adsorbed platinum cluster of 3 atoms on clean monoclinic HfO2(-111), lowest-lying isomer found, unreacted with the support / rev-vdW-DF2 (remark: the same calculation in r2SCAN+rVV10 missed its lab check; the program warned about an electronic state) / average binding energy per atom of the supported cluster, free-atom reference (positive = bound): 4.11 eV
OH-terminated amorphous SiO2 (4.1 OH nm⁻²), full inhibitor layer of tris(dimethylamino)(methyl)silane (bound by SiMe(NMe2)3 + H* → SiC5H15N2* + C2H7N), A = 1.45 nm², θ = 1.4 molecules nm⁻² / optB88-vdW//r2SCAN+rVV10 (remark: r2SCAN+rVV10 missed its lab check on layers' densities and losses; one patch of a glass that a learned potential made; the slab has a lower form) / mean reaction energy, ΔE_rxn, per molecule: -1.50 eV / re-adsorption reaction energy of the least strongly bound molecule: -1.48 eV
SiH2CH3* → CH3* + SiH2* on Si-terminated tetragonal MoSi2(112) / harmonic transition-state theory on optB88-vdW//rev-vdW-DF2 (remark: the same calculation in rev-vdW-DF2 missed its lab check on barriers; only an estimate, as no saddle converged) / 200 °C forward rate constant, log10(k/s⁻¹): 1.5 / 300 °C forward rate constant, log10(k/s⁻¹): 3.4 / 400 °C forward rate constant, log10(k/s⁻¹): 4.7 / base-10 logarithm of the per-site reverse rate constant in s⁻¹ at 300 °C and unit coverages: 1.2
Si-N bond-breaking reaction in wet etching of silicon nitride by aqueous H3PO4 plus H3O⁺ (cluster model Si(NH2)3-NH2), 3 additional explicit water molecules, 1 M preassociated etchant, associative pathway / ωB97M-V/C-PCM//B3LYP-D4 (remark: this method missed its lab check; probably overstates the barrier, as another protonated group would leave first; ωB97M-V's Si-N barriers are far below those from measured etch rates) / ΔG‡(25 °C, largest rise from reactants or any earlier minimum, incl. off-path): 89.0 kJ mol⁻¹ / log10 of the per-bond transition state theory rate in s⁻¹ at 25 °C with 1 M preformed etchant complex: -2.8
gas-phase reaction Ag(NH2) → Ag + NH2 / ωB97M(2)//PBE0-D3(BJ) (remark: not checked against measurements) / bond dissociation enthalpy (BDE) at 298 K: 185.3 kJ mol⁻¹
OH-terminated amorphous Al2O3 (7.2 OH nm⁻²), reaction O-H* + TiCl4 → O-TiCl3* + HCl, 1.11 nm² of surface per supercell / r2SCAN+rVV10 (remark: one patch of a glass that a learned potential made; other bonds change too; the slab has a lower form) / interatomic distance across the newly formed Ti–O bond in the relaxed product: 1.71 angstrom
wurtzite ZnO alloyed with Mg at 16.7% of the cation sites, (0001) thin film under +3% biaxial strain, one quasirandom Zn40Mg8O48 supercell, monodomain state / LDA (remark: not checked against measurements) / elastic stiffness coefficient c11 (Voigt notation): 207 GPa / elastic stiffness coefficient c12 (Voigt notation): 117 GPa / elastic stiffness coefficient c13 (Voigt notation): 110 GPa / elastic stiffness coefficient c33 (Voigt notation): 152 GPa / elastic stiffness coefficient c44 (Voigt notation): 47 GPa
bare Ta(110), reaction MoCl5 → MoCl4* + Cl*, 1.23 nm² cell / rev-vdW-DF2//r2SCAN+rVV10 (remark: not checked against measurements; the path is probably at a poor site) / reaction energy with the products still adsorbed, referenced to the separated reactants: -7.64 eV
amorphous InGaZnO4 of low density (5.24 g/cm³), O atom (bonded to 3 In at 2.05 to 2.12 Å), defect-free, quenched sample 5 / r2SCAN (remark: such values missed their lab check; a learned potential made the glass) / ¹⁷O quadrupolar coupling constant C_Q: 2.72 MHz / asymmetry parameter of the nuclear quadrupole interaction: 0.26
isolated Cu atom on H–Si(111) with one H bonded to every outermost Si atom, no chemical reaction with the support / r2SCAN+rVV10 (remark: this method missed its lab check; an atom lies within the surface) / E_b = E_slab + E_atom − E_slab+atom: 2.19 eV
tetragonal HfSiO4 (hafnium silicate) in I41/amd, N-H pair (N_O–H_i), charge -1, spin 1/2, about C1 symmetry, nucleus: O with 1 Si at 1.61 Å and 2 Hf at 2.18 to 2.19 Å, 2.19 Å from the atom with the most spin / HSE06 (remark: this charge is never the stable one; the sign means little, as η is near 1) / quadrupolar coupling constant χ of oxygen-17: -2.71 MHz / nuclear quadrupole coupling asymmetry η: 0.99
RhH(CO)* → Rh(CO)* + H* on Rh(111) / harmonic transition-state theory on RPBE//rev-vdW-DF2 / 200 °C forward rate constant, log10(k/s⁻¹): 13.0 / 300 °C forward rate constant, log10(k/s⁻¹): 13.1 / 400 °C forward rate constant, log10(k/s⁻¹): 13.1 / base-10 logarithm of the per-site reverse rate constant in s⁻¹ at 300 °C and unit coverages: 11.1
cubic Al3Sc (scandium trialuminide) in Pm-3m, free-standing 0.78 nm diameter [111] nanowire, 20 atoms per unit cell, composition Al15Sc5, T = 300 K, transport along the wire axis / PBEsol on rescaled r2SCAN geometries (remark: not checked against measurements; run without spin, though it may be magnetic) / ballistic conductance: 1.50 G₀ / conductance per unit cross-section in the ballistic limit: 0.243 ×10¹⁵ S/m² / ballistic conductance per area normalized to the bulk value: 0.441 / σ/σ_bulk (same constant τ): 0.0989
regular Si-Si bond near the interface of SiO2 on Si(001) under 1.5% biaxial compression, 1.6 Å inside Si, measured from interface 1, 1 O + 3 Si bonded / HISS (remark: one site in one model; shallow levels aren't counted) / defect charge stable across the Si bandgap: 0.00 e
C54-TiSi2(111), Si-terminated: cyclo[CH(SiCl)CHCHCHCH]* → cyclo[CH(Si)CHCHCHCH]* + Cl* / RPBE//rev-vdW-DF2 (remark: not checked against measurements) / Δ_rE for separately adsorbed species: 0.36 eV
wurtzite GaN alloyed with La at 16.7% of the cation sites, σ = 0, monodomain, single SQS configuration, Ga40La8N48 / PBEsol (remark: the same calculation in r2SCAN+rVV10 missed its lab check) / piezoelectric charge constant d33: 5.9 pm/V / piezoelectric charge constant d31: -3.1 pm/V / piezoelectric charge constant d15: -7.2 pm/V / d33,f (clamped film, along c): 3.60 pm/V
β-silicon nitride, Br substituting for N (Br_N), Wyckoff position 2c, coordinated by 3 Si at an average distance of 1.73 Å, most favourable growth conditions, Δμ_Br = -1.15 eV and Δμ_N = -2.23 eV relative to the elemental phases / r2SCAN with HSE06 band edges (remark: not converged with the cell's size; not checked against measurements) / formation energy (charge +2, Fermi level at VBM): 1.13 eV / formation energy (charge +1, Fermi level at VBM): 3.52 eV / formation energy (charge 0, Fermi level at VBM): 6.68 eV / formation energy with the Fermi level at midgap: 6.40 eV
first transition state in the aqueous oxidation of the Si-Ge bond of Si(GeH3)3-GeH3 (a cluster model of SiGe) by H2O2, 3 further explicit waters, etchant at 1 mol/L, multistep oxidation; at this point: Si-O forms and 2 H transfers / ωB97M-V/SMD//B3LYP-D4 / Wiberg bond index of the Si–Ge bond to the leaving group: 0.95 / intrinsic atomic orbital (IAO) charge on the Si center: 0.27 e / IAO charge on the leaving Ge: 0.21 e / Wiberg bond index of the forming Si–O bond: 0.28
Cu2O(100) with bridging OH at an areal density of 5.6/nm², standing in for copper's native oxide, reaction AcOH → OAc* + H* (by O-H scission; AcOH = acetic acid), 1.43 nm² of surface per supercell / r2SCAN+rVV10 / H–O separation at the saddle point for the bond that forms: 1.40 angstrom / O–Cu separation at the saddle point for the bond that forms: 2.06 angstrom / O–H separation at the saddle point for the bond that breaks: 1.07 angstrom / lower bound on the imaginary frequency along the reaction coordinate at the transition state: 73 cm-1
gas-phase dissociative electron attachment e⁻ + Co(NH2)(chd) → Co(NH2)⁻ + chd, chd: 1,3-cyclohexadiene / ωB97M-V//ωB97X-D3(BJ) (remark: not checked against measurements; a ground state's spin is unsure) / thermochemical threshold at 0 K: 0.86 eV
H2O2 adsorption complex on hydroxylated rutile SnO2(110) (4.7 terminal OH/nm², 4.7 bridging OH/nm²), not dissociated, surface concentration 0.78E14 cm-2 / RPBE-D3//r2SCAN+rVV10 (remark: not checked against measurements; depends on the slab's thickness) / electronic adsorption energy ΔE_ads, exothermic negative: -0.52 eV
bare Pt(111), reaction MoCl5 → MoCl4* + Cl* at a full inhibitor layer of bis(dimethylamino)dimethylsilane (bound by SiMe2(NMe2)2 → SiC6H17N2* + ½ H2; 1.2 per nm²), less one molecule per cell,, 1.67 nm² cell / rev-vdW-DF2//r2SCAN+rVV10 (remark: not checked against measurements) / E_TS relative to the separated reactants: -2.68 eV / ΔE_TS = E_TS(with inhibitor) − E_TS(without inhibitor), best site on each surface: -0.33 eV / reaction energy with the products still adsorbed, referenced to the separated reactants: -2.83 eV
4H-SiC:Ga (P63mc, 1.56% of C sites, [Ga] = 7.6×10²⁰ cm⁻³), neutral impurity under periodic boundary conditions, hexagonal-layer site surrounded by 4 Si, site-symmetry group 3m, cell held at the undoped r2SCAN lattice, without spin-orbit coupling / r2SCAN (remark: not checked against measurements; another form is close in energy, and other methods may prefer it) / Ga character at the bottom of the conduction band: 1.9 % / E_c(minority spin) − E_c(majority spin): 0.007 eV
thermal Ru ALD (precursor: Ru(cymene)(chd), reactant: H2, substrate: Ru(0001)), doses: 10 Pa for 2 s then 100 Pa for 10 s, with 5 s purges, chd: 1,3-cyclohexadiene, cymene: p-cymene / a mean-field microkinetic model on optB88-vdW//rev-vdW-DF2 (worse than guessing on published processes) (remark: this model missed its lab check; the model has no sink for the precursor's carbon, so any that stays limits growth; no growth of Ru, with solid C favoured; that may be false, as this functional puts deposition too far uphill) / net Ru gain per ALD cycle at a substrate temperature of 300 °C: 0.0089 atoms/nm²
gaseous ZrF4(OH2) / PBE0-D3(BJ) / shortest centre–ligand Zr–F bond length: 1.898 angstrom / longest Zr–F distance from central atom to ligand: 1.918 angstrom / central-atom-to-ligand Zr-O distance: 2.394 angstrom / IAO partial charge of the central Zr atom: 1.94 e / Bader partial charge on the Zr centre: 2.80 e
gas-phase reaction RuF3 + H2 → RuHF2 + HF / PBE0-D3(BJ) (remark: not checked against measurements; oxidative addition wasn't searched) / one-step activation enthalpy at 298 K relative to the separated reactants: 31.7 kJ mol⁻¹ / ΔS^‡ of the elementary step at 298 K and 1 bar, vs. separated reactants: -117 J/(mol K)
Cl at the asymmetric 31° grain boundary (-5 -3 4)/(-3 2 1) in θ-CuAl2, lowest-energy solute arrangement identified, 3.63 per nm² / r2SCAN (remark: the solute changed the boundary's structure) / shortest Cl-Al contact: 2.22 angstrom / average volume of the Voronoi polyhedra around the Cl solute atoms: 22.5 Å^3
pristine TiN (100) facet, As atom (bonded to 3 H, and to Ti of the surface) of intact adsorbed AsH3, adsorbate coverage of 0.86 per nm² / r2SCAN+rVV10 / d(As–H): 1.51 angstrom / As–Ti bond length to the surface: 2.76 angstrom / perpendicular height above the outermost heavy atom of the adsorbate-free substrate: 2.7 angstrom
monoclinic (P21/c) ZrO2, clamped to the polar phase's (011) plane at +3% biaxial strain, in its own lowest orientation / r2SCAN+rVV10 / ⟨Z*⟩ of Zr: 5.32 e / ⟨Z*⟩ of O: -2.66 e
aqueous conversion of [In(C6H5N3)(H2O)5]³⁺ (octahedral, singlet, ligand bound by 1 ring N, protonated at ring N) to [In(C6H5N3)(H2O)7]³⁺ (square antiprismatic, singlet, ligand bound by 1 ring N, protonated at ring N), balanced by liquid water; ligand, in any protonation state: benzotriazole / ωB97M-V/SMD//B3LYP-D4 with no outer waters (remark: not checked against measurements) / standard ΔG at 25 °C: 32.1 kJ mol⁻¹
reaction Nb(CH3)3Cl2(g) + Si2H6(g) → Nb(SiH3)(CH3)3Cl(g) + SiH3Cl(g) / ωB97X-D3(BJ) / activation entropy ΔS‡ at 298 K and 1 bar for the singlet pathway from isolated reactants: -199.3 J/(mol K) / ΔZPVE from the separated reactants to the singlet TS: 16.6 kJ mol⁻¹
the gas-phase dissociative electron attachment e⁻ + GaH2Br → GaH2 + Br⁻ / ωB97M-V//ωB97X-D3(BJ) (remark: not checked against measurements) / thermochemical threshold at 0 K: 0.66 eV